gallium mononitride, complex of Ga-site Cd and Ga-site In, charge 0, spin 1/2, about Cs symmetry, nucleus: Ga with 4 N at 1.93 to 1.95 Å, 1.94 Å from the atom with the most spin; DD-PBE0 on HSE06 geometries (remark: the isotropic part lacks core polarization); ⁶⁹Ga isotropic hyperfine coupling: -67.0 MHz; b(⁶⁹Ga) (axial hf term, A∥ = a + 2b): -0.90 MHz
beta-gallium sesquioxide [#12], complex of O-site C and Ga-site Si, charge 0, spin 1/2, on the Ga site with 4 O at a mean 1.84 Å and the O site with 3 Ga at a mean 1.87 Å, about C1 symmetry, nucleus: Ga with 1 C at 1.94 Å and 5 O at 1.98 to 2.20 Å, 1.94 Å from the atom with the most spin; PBEsol on HSE06 geometries (remark: the isotropic part lacks core polarization); ⁶⁹Ga isotropic hyperfine coupling: -181 MHz; b(⁶⁹Ga) (axial hf term, A∥ = a + 2b): 4.52 MHz